Simulation summary

| formula | space group | system | functional | result | experimental value |
|---|---|---|---|---|---|
| zinc-blende SiC | - | +4.5% (001) biaxial strain | DFT (PBEsol) | static permittivity 11 | unstrained SiC (zincblende, F-43m): static permittivity = 9.72 (low frequency) |
| MoWSe3Te | P3m1 | - | r²SCAN+rVV10 | calculated band gap 0.4 eV | - |
| SnZnO3 | R32 | R3 starting geometry | SevenNet-l3i5 (machine-learned potential) | energy relative to the R32 structure 0.000 meV/atom | - |
| GaBO2Se | Ima2 | - | DFT (PBEsol) | hole mass (harmonic mean over directions) 2.456 m_e | - |